Simulation summary

Fd-3m C(100) on P-3m1 CaMg2N2(0001)
functional: r2SCAN+rVV10
ideal work of separation (W_sep): 1.41 J/m^2
d_min (film–substrate): 2.19 angstrom

P-3m1 Nd2O3(0001) on P63/m Sr3GaN3(0001)
functional: r2SCAN+rVV10
ideal work of separation (W_sep): 1.16 J/m^2
d_min (film–substrate): 2.15 angstrom
interface dipole Δ: 1.24 eV

Co2Si on an AlGaSb2(110) substrate
functional: r2SCAN
interfacial energy γ: 1.19 J/m^2

Mg(0001) deposited on Ta(110)
functional: r2SCAN+rVV10
ideal work of separation (W_sep): 2.73 J/m^2
d_min (film–substrate): 2.94 angstrom
work function of Mg minus that of Ta: -1.05 eV

PtSi on GaAs(110)
functional: r2SCAN
interfacial energy γ: 0.818 J/m^2

P21/m HfTe3(001) on C2/m Ga2O3(100)
functional: r2SCAN+rVV10
d_min (film–substrate): 3.31 angstrom
interface dipole Δ: -0.316 eV

4H-SiC with a Sc0.5Y0.5O1.09N0.27 overlayer
functional: dielectric-dependent PBE0
remark: a learned potential made the glass
computed Eg (insulator): 4.12 eV

In0.1875Ga0.8125Sb/In0.0625Al0.9375As0.5625Sb0.4375 heterojunction, coherently strained to (001)-oriented GaSb
functional: HSE06 + spin-orbit coupling
barrier height for electrons going from In0.1875Ga0.8125Sb to In0.0625Al0.9375As0.5625Sb0.4375: 0.228 eV
barrier height for holes going from In0.1875Ga0.8125Sb to In0.0625Al0.9375As0.5625Sb0.4375: 0.631 eV
computed band gap Eg of In0.1875Ga0.8125Sb: 0.425 eV
computed band gap Eg of In0.0625Al0.9375As0.5625Sb0.4375: 1.28 eV

Ta(110) deposited on CoSi2(111)
functional: r2SCAN+rVV10
ideal work of separation (W_sep): 4.38 J/m^2
d_min (film–substrate): 2.44 angstrom
work function of Ta minus that of CoSi2: -0.246 eV

monolayer MoSe2 stacked on monolayer HfSeS
functional: r2SCAN+rVV10 with HSE06 band edges
barrier height for electrons going from HfSeS to MoSe2: 0.885 eV

MgIn2SnN4 in Pmn21, (120) surface
functional: r2SCAN
γ_surf: 1.58 J/m^2

Li2ZrF6(10-10) deposited on AlF3(11-20), lattice match 3
functional: r2SCAN+rVV10
ideal work of separation (W_sep): 0.794 J/m^2
d_min (film–substrate): 1.77 angstrom
interface dipole Δ: -2.82 eV

P4/nmm BiOF(001) on P21/c La2Si2O7(011)
functional: r2SCAN+rVV10 with HSE06 band edges
barrier height for holes going from BiOF to La2Si2O7: -1.06 eV
barrier height for electrons going from La2Si2O7 to BiOF: -3.81 eV

Hf3ZnN in Pm-3m, (110) surface
functional: r2SCAN
γ_surf: 2.12 J/m^2

LiF(100) deposited on AlO2H(100)
functional: r2SCAN+rVV10
ideal work of separation (W_sep): 0.446 J/m^2
d_min (film–substrate): 2.09 angstrom
interface dipole Δ: 0.134 eV

ScSe(100) deposited on NdHg(110), lattice match 4
functional: r2SCAN+rVV10
ideal work of separation (W_sep): 1.24 J/m^2
d_min (film–substrate): 2.99 angstrom
work function of ScSe minus that of NdHg: -0.571 eV

CaF2(110)/Cu2SiSe3(010) heterointerface
functional: r2SCAN+rVV10 with HSE06 band edges
barrier height for holes going from CaF2 to Cu2SiSe3: -5.77 eV
barrier height for electrons going from Cu2SiSe3 to CaF2: 2.31 eV

TiV8Zn3Ga2C4 in P-6m2
functional: r2SCAN
remark: the magnetic order is undecided
largest atom-resolved magnetic moment: 0.23 μB
μ0M: 0.00 T
magnitude of the spin polarization at the Fermi level: 0.00 %
magnetic energy difference ΔE = E_other − EFM (lowest-energy other order): -4 meV per magnetic atom

In0.9375Ga0.0625As/Al0.3125Ga0.6875P0.125Sb0.875 on InP(001)
functional: HSE06 + spin-orbit coupling
barrier height for electrons going from In0.9375Ga0.0625As to Al0.3125Ga0.6875P0.125Sb0.875: 1.10 eV
barrier height for holes going from In0.9375Ga0.0625As to Al0.3125Ga0.6875P0.125Sb0.875: -0.466 eV
computed band gap Eg of In0.9375Ga0.0625As: 0.346 eV
computed band gap Eg of Al0.3125Ga0.6875P0.125Sb0.875: 0.983 eV

cubic CdS(100) deposited on Mg3NF3(100)
functional: r2SCAN+rVV10
ideal work of separation (W_sep): 0.853 J/m^2
d_min (film–substrate): 2.29 angstrom
interface dipole Δ: 0.765 eV

Cu(111)/GeF2(101) stack
functional: r2SCAN+rVV10 with HSE06 band edges
remark: this method failed a lab check: a barrier's change between two metals on one substrate
n-SBH: 2.02 eV
p-SBH: 3.12 eV

Ti2O(0001) deposited on AlSb(100), lattice match 4
functional: r2SCAN+rVV10
d_min (film–substrate): 2.64 angstrom
interface dipole Δ: 0.418 eV

Fm-3m NiSi2(110) on P-1 In4Sn3O12(001), fit 2
functional: r2SCAN+rVV10
remark: this method failed a lab check: work of separation
ideal work of separation (W_sep): 1.70 J/m^2

Ta2AlC(0001) deposited on Ge(111)
functional: r2SCAN+rVV10
remark: this method failed a lab check: work of separation
ideal work of separation (W_sep): 3.24 J/m^2

PbHg4CdZn3Sn3O16 in P2
functional: r2SCAN
computed E_gap: 0.32 eV

V2O5(001)/Bi2Te2S(0001) heterointerface
functional: r2SCAN+rVV10 with HSE06 band edges
barrier height for holes going from V2O5 to Bi2Te2S: -2.54 eV
barrier height for electrons going from Bi2Te2S to V2O5: 0.0639 eV

HoCoNi2Be2 in Cmmm
functional: r2SCAN
mass per unit volume: 8.29 g cm⁻³
energy relative to competing phases: 16 meV per atom
density of states at the Fermi level: 0.50 per eV per atom

monoclinic MoTe2(001) deposited on Na2Te(110)
functional: r2SCAN+rVV10
remark: this method failed a lab check: work of separation
ideal work of separation (W_sep): 0.251 J/m^2

I41/amd ScPO4(100) on Pbam Ca2SnO4(010)
functional: r2SCAN+rVV10
ideal work of separation (W_sep): 2.18 J/m^2
d_min (film–substrate): 2.07 angstrom
interface dipole Δ: 2.51 eV

Co(0001) contact to single-layer PbI2
functional: r2SCAN+rVV10 with HSE06 band edges
remark: the sheet didn't stay whole; this method failed a lab check: a barrier's change between two contacts, against spectra
p-SBH: 2.01 eV

ScZrTiOs3 in P3m1
functional: r2SCAN
remark: with spin-orbit coupling
energy relative to competing phases: 42 meV per atom

La3MnN5 in I4/mcm
functional: r2SCAN
mass per unit volume: 6.81 g cm⁻³
energy relative to competing phases: -2 meV per atom
atomization energy per atom: 5.57 eV atom⁻¹
density of states at the Fermi level: 0.36 per eV per atom